{"compound": "rhombohedral MgCdO2", "space_group": "R-3m", "method": "r2SCAN meta-GGA", "electronic permittivity by r2SCAN": 4.18}
{"compound": "B2O3-I", "method": "r2SCAN meta-GGA", "remark": "without LO-TO splitting", "highest zone-center phonon frequency [cm-1]": 1476}
{"compound": "RhPS", "space_group": "R3", "system": "temperature: 300", "method": "Boltzmann equation in r2SCAN", "mean lattice thermal conductivity in r2SCAN at 300 K [W/(m K)]": 37.9}
{"compound": "monoclinic Bi4Cd2O7I2", "space_group": "P21", "method": "r2SCAN+D4", "remark": "without LO-TO splitting", "highest zone-center phonon frequency [cm-1]": 549}